| Formula | System | Theory | Remark | Result |
|---|---|---|---|---|
| monoclinic (P21/c) ZrO2 with Ti on 12.5% of the cation sites | clamped to the polar phase's (001) plane at +2% biaxial strain, in its own lowest orientation, one quasi-random Zr28Ti4O64 cell | r2SCAN+rVV10 | - | mean Bader charge on Ti atoms 2.35 e; mean Bader charge on Zr atoms 2.68 e; mean Bader charge on O atoms -1.32 e |
| titanium-doped ZrO₂, monoclinic P21/c polymorph, 18.8% cation-site doping | cell and ions relaxed to zero stress, single Zr₂₆Ti₆O₆₄ SQS cell | r2SCAN+rVV10 | - | mean Bader charge on Ti atoms 2.34 e; mean Bader charge on Zr atoms 2.68 e; mean Bader charge on O atoms -1.31 e |
| tetragonal (P42/nmc) HfO2 with Ti on 6.25% of the cation sites | stress-free, one quasi-random Hf30Ti2O64 cell | r2SCAN+rVV10 | - | mean Bader charge on Ti atoms 2.33 e; mean Bader charge on Hf atoms 2.74 e; mean Bader charge on O atoms -1.36 e |
| Ti-alloyed polar Pca2₁ ZrO₂ with Ti on 6.25% of cation sites | film constrained in plane to the (111) net of the polar phase, biaxially strained by +1%, own lowest-energy orientation, alloy modeled by one Zr₃₀Ti₂O₆₄ SQS | r2SCAN+rVV10 | - | mean Bader charge on Ti atoms 2.35 e; mean Bader charge on Zr atoms 2.69 e; mean Bader charge on O atoms -1.33 e |
| Ti-doped antipolar orthorhombic Pbca ZrO₂ with 6.25% of the cation sites occupied by Ti | cell and ions relaxed to zero stress, single Zr₃₀Ti₂O₆₄ SQS cell | r2SCAN+rVV10 | - | mean Bader charge on Ti atoms 2.36 e; mean Bader charge on Zr atoms 2.69 e; mean Bader charge on O atoms -1.33 e |
| Ti-alloyed polar Pca2₁ HfO₂ with Ti on 6.25% of cation sites | film constrained in plane to the (001) net of the polar phase, biaxially strained by -2%, own lowest-energy orientation, alloy modeled by one Hf₃₀Ti₂O₆₄ SQS | r2SCAN+rVV10 | - | mean Bader charge on Ti atoms 2.36 e; mean Bader charge on Hf atoms 2.73 e; mean Bader charge on O atoms -1.35 e |
| Ti-alloyed polar Pca2₁ Hf₀.₅Zr₀.₅O₂ with Ti on 6.25% of cation sites | film constrained in plane to the (001) net of the polar phase, biaxially strained by +3%, own lowest-energy orientation, alloy modeled by one Hf₁₅Zr₁₅Ti₂O₆₄ SQS | r2SCAN+rVV10 | - | mean Bader charge on Ti atoms 2.36 e; mean Bader charge on Hf atoms 2.73 e; mean Bader charge on Zr atoms 2.69 e; mean Bader charge on O atoms -1.35 e |
| Ti-doped tetragonal Hf₀.₅Zr₀.₅O₂ (P42/nmc) with 12.5% of the cation sites substituted | film constrained in plane to the (001) net of the polar phase, biaxially strained by +2%, own lowest-energy orientation, alloy modeled by one Hf₁₄Zr₁₄Ti₄O₆₄ SQS | r2SCAN+rVV10 | the tetragonal cell is distorted, and is tetragonal only on average | mean Bader charge on Ti atoms 2.34 e; mean Bader charge on Hf atoms 2.73 e; mean Bader charge on Zr atoms 2.70 e; mean Bader charge on O atoms -1.33 e |
| polar orthorhombic (Pca21) ZrO2 with Ti on 9.38% of the cation sites | stress-free, one quasi-random Zr29Ti3O64 cell | r2SCAN+rVV10 | - | mean Bader charge on Ti atoms 2.35 e; mean Bader charge on Zr atoms 2.69 e; mean Bader charge on O atoms -1.33 e |
| Ti-alloyed polar Pca2₁ HfO₂ with Ti on 12.5% of cation sites | (111) film, -2% epitaxial strain, one Hf₂₈Ti₄O₆₄ SQS supercell | r2SCAN+rVV10 | - | mean Bader charge on Ti atoms 2.36 e; mean Bader charge on Hf atoms 2.72 e; mean Bader charge on O atoms -1.34 e |